Compound	Symmetry	System	Theory	Remark	Result
WCo	No. 51	-	LDA	-	density of states within about 0.2 eV of the Fermi level 0.855 states/eV per atom; mean Fermi velocity 3.827 10⁵ m/s
Cd3HgS2Se2	No. 160	-	PET-OMat-S (machine-learned potential)	-	lowest optical phonon at the zone centre (negative if imaginary) 23.50 cm⁻¹
BaSb2Al2O7	R32	+1.2% uniaxial strain along [11-20]	r²SCAN	-	lowest optical phonon at the zone centre (negative if imaginary) 48.83 cm⁻¹; mean electronic relative permittivity 3.250; long-wavelength refractive index (mean over directions) 1.803
ZnCdSn2O6	No. 146	-	GGA-PBEsol	-	hole mass (harmonic mean over directions) 2.070 m_e; shear modulus (Hill average) 73.47 GPa; Young's modulus (Hill average) 193.3 GPa; highest zone-centre vibration of the computed cell 672.6 cm⁻¹; energy of mixing from ZnSnO3 and CdSnO3 in the R3c structure 12.50 meV/atom; Poisson's ratio (Hill average) 0.315
Te4Sb3AsBr4	No. 8	-	rVV10	-	density 5.262 g/cm³; mean distance to the nearest neighbour 2.937 Å; lattice constant a 13.01 Å; lattice constant b 8.432 Å; lattice constant c 9.700 Å; β of the conventional cell 131.1 °
SrMgPd2	No. 166	-	MACE-MPA-0 (machine-learned potential)	-	lowest optical phonon at the zone centre (negative if imaginary) 76.74 cm⁻¹
Ba2SrNP	No. 123	-	HISS+SOC	-	mean electron effective mass 0.24 electron masses
LaPdGeP	No. 129	-	GGA-PBEsol	-	bulk modulus 90 GPa
Ca2MnTeO6	No. 225	-	HSE	not the ground state; without LO-TO splitting	highest zone-center phonon frequency 812 cm⁻¹
Pb2CdS3	Immm	+4.5% biaxial strain in the (001) plane, other dimensions held	GGA-PBEsol	-	energy relative to the unstrained cell 39.91 meV/atom; mean in-plane stress, positive in tension 5.416 GPa
CaPdSiN	No. 129	-	GGA-PBEsol	-	formation energy -1.04 eV per atom
SrPbSO6	No. 149	-	vdW-DF2	-	volume 14.5 Å³ per atom